Computed values

| Crystal | Symmetry | System | Method | Remark | Result |
|---|---|---|---|---|---|
| interstitially incorporated Zn in amorphous La2O3 | - | mean over cells' lowest sites | r²SCAN | not checked against measurements; a learned potential made the glass; charge or spin leaves the guest in some cells | ε(+2/0) − Ev 2.67 eV |
| TiN(001)–amorphous HfO2–TiN(001) junction | - | Hf atom (bonded to 1 H at 1.99 Å, 5 O at 2.07 to 2.31 Å and 1 N at 2.34 Å; bonded to the added H; 2.4 Å into the amorphous HfO2 from the electrode's outer plane) at interstitial H (1.6 Å into the amorphous HfO2 from the electrode's outer plane) in a stack | LAK ΔSCF on r2SCAN geometries | atoms' shifts narrowly missed their lab check; one small model of the interface; the stack has a lower, rebuilt form; includes a wider rearrangement of the stack; atoms move off their sites; a final state screened by an electron from the metal, up to 1 eV under the poorly screened one; the oxide's binding energies are probably too high | offset of the solid's Fermi-referenced Hf 4f binding energy from the vacuum-referenced Hf 4f ionization energy of gaseous HfF4 -8.21 eV |
| adsorbed 3-atom Ti cluster on the bare NiSi(010) surface, indexed in Pnma with the shortest axis as b | - | lowest form found, including any reaction with the surface | r2SCAN+rVV10 | this method missed its lab check; may include a change of the surface itself; it reacts with the surface, and a lower structure may well be missing; the thin slab distorts; the surface is metastable, as it has a lower form | energy per atom to break the cluster up completely into isolated adatoms on the surface 0.24 eV |
| amorphous ternary oxide containing indium and gallium in a mole ratio of 1 to 2 | - | O atom (bonded to 3 In and 1 Ga; 3.03 Å from the defect) at an O vacancy (charge +2; the missing O was bonded to 2 In and 1 Ga; nearest metals Ga at 2.2 Å, In at 2.5 Å, Ga at 2.5 Å, In at 2.9 Å and In at 3.5 Å) | r²SCAN | such values missed their lab check; a learned potential made the glass | nuclear quadrupole coupling constant C_Q of ¹⁷O 2.52 MHz; EFG asymmetry parameter η 0.28 |
| amorphous HfO2 on single-layer WSe2 | - | O atom (bonded to 4 Hf at 2.13 to 2.35 Å; 2.1 Å from the defect's centre; 6.3 Å into the amorphous HfO2 from the interface) at an O vacancy (charge +2; 4.2 Å into the amorphous HfO2 from the interface) in a stack | HSE06 ΔSCF on HSE06+D3(BJ) geometries | atoms' shifts narrowly missed their lab check; one small model of the interface; atoms move off their sites | O 1s core-electron binding energy shift (ΔCEBE), zeroed at the interior average of the amorphous HfO2 film without the defect 0.55 eV |
| the reaction SiH4* → SiH3* + H* on Si-terminated tetragonal MoSi2(112) precovered with 6.5 I per nm² | - | 1.24 nm² cell | harmonic transition-state theory on optB88-vdW//rev-vdW-DF2 | the same calculation in rev-vdW-DF2 missed its lab check on clean surfaces' barriers; the surface itself rearranges; the layer rearranges into a lower form than its reference; the layer has a lower arrangement that the search missed | base-10 logarithm of the per-site reverse rate constant in s⁻¹ at 300 °C and unit coverages 6.0 |
| ordered In0.5Al0.5P | P-4m2 | Sb(P) center | HSE06 | a charge may not be stable | most positive stable charge 1 e; lower limit of the stable charge states 0.00 e |
| aminated monoclinic HfO2(001), with 3.8 bridging NH2 and 3.8 bridging OH per nm², then modified (added HCl: 1.9 per nm²) | - | recoil ejection of Cl from the surface, kick along the outward normal to the Cl atom, which has 2 Cl-Hf bonds to the surface and lies 0.96 Å below the highest atom, 1.06 nm² cell at 0 K | r²SCAN | - | average Cl-Hf bond length to the surface before the kick 2.70 Å; QTAIM charge of the kicked Cl atom prior to the kick -0.72 e; pre-recoil average Bader net charge of the hafnium atoms bonded to it 2.60 e |
| [Mn(H3SiO4)(H2O)5]²⁺(aq) | - | octahedral, quintet, ligand bound by 1 O, protonated at O ×3; ligand, in any protonation state: silicate | ωB97M-V/SMD//B3LYP-D4 with no outer waters | - | ligand O–Mn Wiberg bond order 0.71; lowest Mn–OH2 Wiberg bond index 0.19; largest Wiberg index between manganese and any aqua ligand 0.30 |
| gaseous AlMe(NH2)2 | - | name: diamido(methyl)aluminium | G0W0@ωB97X-D3(BJ)//ωB97X-D3(BJ) | not checked against measurements | ionisation energy of occupied level 2, counted from the highest, degenerate levels grouped 10.2 eV; ionisation energy of occupied level 3, counted from the highest, degenerate levels grouped 10.8 eV; ionisation energy of occupied level 4, counted from the highest, degenerate levels grouped 13.2 eV; ionisation energy of occupied level 5, counted from the highest, degenerate levels grouped 13.8 eV; ionisation energy of occupied level 6, counted from the highest, degenerate levels grouped 13.9 eV; ionisation energy of occupied level 7, counted from the highest, degenerate levels grouped 15.2 eV |
| 3C-gallium monophosphide | - | Mg(Ga)-v(Ga) associate, in its lowest form at each charge | HSE06 | the pair may not be bound; not checked against measurements | V_rel (q = -3, EF = VBM) -6.6 Å^3; Ω_rel for q = -3 with EF at the conduction-band minimum 3.1 Å^3; minimum dE_f/dε over defect orientations for biaxial tensile strain in the (001) plane, q = -3, EF at the VBM 11 meV/%; (dE_f/dε_∥)_max over orientations, (001) biaxial strain, tension positive, q = -3, EF = E_VBM 100 meV/%; dE_f/dε for uniaxial stress ∥ [110] (ε > 0 in tension, q = -3, EF = E_VBM, min. over orientations) -4 meV/%; maximum strain derivative of the defect formation energy over orientations, uniaxial tension along [110], charge state -3, Fermi level at the VBM 103 meV/% |
| gaseous TeEtCl | - | name: chloro(ethyl)tellurium | binary-encounter-Bethe (BEB) theory on G0W0 levels//ωB97X-D3(BJ) | not checked against measurements | Maxwellian-averaged ionization rate coefficient at an electron temperature of 2 eV 8e-16 m³/s; Maxwellian-averaged ionization rate coefficient at an electron temperature of 3 eV 5.1e-15 m³/s; Maxwellian-averaged ionization rate coefficient at an electron temperature of 5 eV 2.7e-14 m³/s; Maxwellian-averaged ionization rate coefficient at an electron temperature of 10 eV 1.2e-13 m³/s |
| the reaction CH3CH(CH3)NCH* → CH3C(CH3)NCH* + H* on Al-terminated NiAl(100) | - | - | r2SCAN+rVV10//rev-vdW-DF2 | not checked against measurements | reaction energy at infinite separation of the adsorbed species 0.53 eV |
| am-SiO2 with 4.1 F per nm² of surface | - | etch step (*O)SiF3 + Cl2(g) → *OCl + SiClF3(g) (Cl2 breaking the last Si-O back bond; once the site has reacted with 1 HF), at a site where one Si atom starts bonded to F at 1.56, F at 1.56, F at 1.57, O at 1.60 Å, 1.45 nm² cell | transition-state theory on HSE06-D3(BJ)//r2SCAN+rVV10 | r2SCAN+rVV10 missed its lab check on barriers; a lower path may exist; one patch of a glass that a learned potential made; one site of one small amorphous model; the surface is metastable, as it has a lower form | common logarithm of the reaction frequency per free site in s⁻¹ at 25 °C, gas supplied at 1 Torr -53.9; common logarithm of the reaction frequency per free site in s⁻¹ at 250 °C, gas supplied at 1 Torr -29.8; common logarithm of the reaction frequency per free site in s⁻¹ at 600 °C, gas supplied at 1 Torr -16.9; log10 k (k in s⁻¹) at 25 °C, starting from the adsorbed state -47.3; log10 k (k in s⁻¹) at 250 °C, starting from the adsorbed state -22.1 |
| Ge DB (three Ge back bonds) with the DB atom replaced by B near the HfO2/Ge(001) interface | - | 0.6 Å into the Ge from interface 2, the lower (001) face of Ge against HfO2 | TASK | one site in one model; the same calculation in HSE06 missed its lab check | trap energy ET − EV for the 0/-1 transition, referenced to the Ge valence band 0.52 eV |
| baddeleyite (zirconium(IV) oxide) | - | Hf(Zr)-H(i) associate, charge +1, atom: Zr with 7 O at 2.04 to 2.25 Å, 2.7 Å from the defect | r²SCAN | - | ground-state Bader charge of Zr 2.67 e; shift in the QTAIM atomic charge of Zr from its value in the defect-free crystal 0.01 e |
| single Nb atom on suspended single-layer 1T-SnS2 with one V_S in the top face | - | where it lands from above | r2SCAN+rVV10 | this method missed its lab check | z (mid-plane of the sheet = 0) 2.06 Å |
| hydrogen interstitial defect in a-Sn-Zn-O, Sn/Zn = 1/1 | - | charge +1, as a hydroxyl whose O is bonded to Sn at 1.99 Å, Sn at 2.20 Å, with the next O 1.62 Å from H | r²SCAN | a learned potential made the glass; this method's wavenumbers just missed their lab check | ω(O-H), harmonic stretch 2811 1/cm; O-H bond length 1.012 Å; H Bader charge 0.64 e |
| Al(N(CH3)2)3 adsorbed on Al/Sc-terminated Al3Sc(111) precovered with 7.9 Br per nm² | - | 2.03 nm² cell | optB88-vdW//rev-vdW-DF2 | the same calculation in rev-vdW-DF2 missed its lab check on clean surfaces; it binds differently on the clean surface | change in adsorption energy relative to the clean surface (positive = weaker binding) 1.16 eV |
| clean RuAl(110) | - | surface Al atom (bonded to 6 Ru and 2 Al, and to C and Pt of the adsorbate; 0.2 Å above the adsorbate-free surface's top heavy atom) beside intact adsorbed Pt(MeCp)Me3, coverage 1.00 per nm² | RPBE ΔSCF on r2SCAN+rVV10 geometries | its lab check passed, but had no case like this; partly dissociated, with a bond stretched by over 18%; its calibration, in a metal, may not carry over; at best metastable, as a reacted form is lower | EB(Al 2p3/2) (EF = 0, calibrated to one experimental line) 72.54 eV |
| In-Ga-Zn oxide (amorphous, 2:3:1 metal atomic ratio) | - | Zn atom (bonded to 4 O at 1.93 to 2.08 Å), defect-free, quenched sample 5 | LAK on r2SCAN geometries | such values missed their lab check; a learned potential made the glass; the sign means little, as η is near 1 | C_Q(⁶⁷Zn) 17.4 MHz |
| short-circuited capacitor of tetragonal P4mm PbZr0.5Ti0.5O3(001) with TiN(001) electrodes | - | 16 cation planes thick, ending in (Zr,Ti)O2 below and PbO above, ordered alloy, rock-salt TiN strained to fit the film, abrupt single-domain model, polarized toward the top interface | LDA on r2SCAN+rVV10 geometries | the same calculation in HSE06 missed its lab check; the electrode is strained by up to 5.5%; sensitive to spin; a band edge may be pinned at the Fermi level | electron Schottky barrier height with polarization pointing away from the interface 0.22 eV; electron SBH at the interface on the head side of the polarization vector 0.20 eV; Φp (P pointing away from the interface) 2.12 eV; φBp at the interface where P points from the film into the electrode 2.14 eV |
| amorphous Ga-Zn oxide (Ga:Zn = 2:1) | - | O atom (bonded to 2 Ga and 1 Zn; 2.99 Å from the defect) at an O vacancy with one H 3.6 Å away (charge -1; as H on metal; the missing O was bonded to 2 Ga and 1 Zn; the metals nearest to the vacant site are Ga at 1.5 Å, Ga at 1.6 Å, Zn at 2.1 Å, Ga at 3.2 Å and Ga at 3.2 Å) | r²SCAN | such values missed their lab check; a learned potential made the glass; metals trap two of the electrons; includes a lasting rearrangement of the glass | nuclear quadrupole coupling constant C_Q of ¹⁷O 4.68 MHz; EFG asymmetry parameter η 0.42 |
| amorphous In-Ga-Zn oxide (In:Ga:Zn = 2:1:1) | - | O atom (bonded to 1 In, 1 Ga and 1 Zn; 3.73 Å from the defect) at an O vacancy (charge +2; the missing O was bonded to 1 In, 2 Ga and 1 Zn; nearest metals Ga at 2.1 Å, Ga at 2.3 Å, In at 2.7 Å, Ga at 3.0 Å and Zn at 3.0 Å) | HSE06 on r2SCAN geometries | such values missed their lab check; a learned potential made the glass; includes a lasting rearrangement of the glass | nuclear quadrupole coupling constant C_Q of ¹⁷O 5.09 MHz |
| theta-Al2O3 | C2/m | Hf on Al's site next to Si on Al's site, charge +1, spin 1/2, on the Al site with 4 O at a mean 1.77 Å and the Al site with 6 O at a mean 1.93 Å, about Cs symmetry, nucleus: Si with 4 O at 1.63 to 1.66 Å, part of the defect, 3.23 Å from the atom with the most spin | PBEsol on HSE06 geometries | this charge is never the stable one; the isotropic part lacks core polarization | ²⁹Si isotropic hf coupling (Axx + Ayy + Azz)/3 -14.8 MHz; ²⁹Si anisotropic hyperfine parameter b (with A∥ = a + 2b) -0.30 MHz |
| zinc-blende carborundum | - | Be(Si) center, 3C polytype, charge -1, spin 1/2, about C3v symmetry, nucleus: Si with 4 C at 1.88 to 1.89 Å, 4.64 Å from the atom with the most spin, mean of 3 alike | DD-PBE0 on HSE06 geometries | the isotropic part lacks core polarization | ²⁹Si isotropic hf coupling (Axx + Ayy + Azz)/3 -1.99 MHz; ²⁹Si anisotropic hyperfine parameter b (with A∥ = a + 2b) -1.05 MHz |
| (0001) surface of β-Si3N4 bearing 6.0 NH2 and 6.0 NH per square nanometer | - | band of the antisymmetric N-H stretch of weakly hydrogen-bonded NH2 bonded to Hf and Si (2 modes per cell) at the reacting site after the step N-HfCl3* + N2H4 → N-HfCl2(NHNH2)* + HCl (earlier: HfCl4 binds at N-H and loses Cl as HCl), 1.5 nm² cell | PBEsol | the product may have lower forms | average length of the bonds undergoing the stretching vibration 1.025 Å |
| clean GaN(10-10) | - | Cl atom (bonded to Ga of the surface) of reacted SiHCl3 (split into Cl2HSi (on Ga and N) and Cl (on Ga)), coverage 1.01 per nm² | HSE06 ΔSCF on r2SCAN+rVV10 geometries | not checked against measurements; other products may be lower | Cl 2p3/2 BE shift (reference: Cl attached to Si in SiHCl3 vapor) -3.15 eV |
| gas-phase dissociation LaH(NEtMe)2⁺ → La(NEtMe)2⁺ (rearranged) + H | - | - | ωB97M-V//ωB97X-D3(BJ) | not checked against measurements | dissociation energy at 0 K 0.65 eV |
| cubic diindium trioxide | - | N(O)-Ti(In) associate, in its lowest form at each charge | r²SCAN | the supercell may bias an open shell's anisotropy; not checked against measurements | lowest eigenvalue of the elastic dipole tensor in charge state +3, with the Fermi level at the VBM (positive for lattice expansion) 1.3 eV; intermediate principal component of the defect elastic dipole in charge state +3, Fermi energy at the valence-band maximum, positive for a defect that expands the host 3.3 eV; highest elastic dipole principal value for the defect with charge +3, Fermi level at the top of the valence band (expansion positive) 7.2 eV |
| 2H-WS2:Si (P63/mmc, [Si] = 7.7×10²⁰ cm⁻³, 2.08% of S sites) | - | bulk layered crystal, periodic array of neutral dopants, at the undoped r2SCAN+rVV10 lattice, no spin-orbit coupling | TASK on r2SCAN+rVV10 geometries | not checked against measurements | energy of the conduction-band valley at fractional position 0.25 along the K→H line relative to the conduction-band minimum, undoped host 0.022 eV; Δ(E_valley − E_CBM) on doping for the conduction valley at fraction 0.25 from K toward H 0.036 eV |
| gaseous GeCl2(NEtMe) | - | name: dichloro(ethylmethylamido)germanium | binary-encounter-Bethe (BEB) theory on G0W0 levels//ωB97X-D3(BJ) | not checked against measurements | peak position of the electron-impact ionization cross section 70 eV |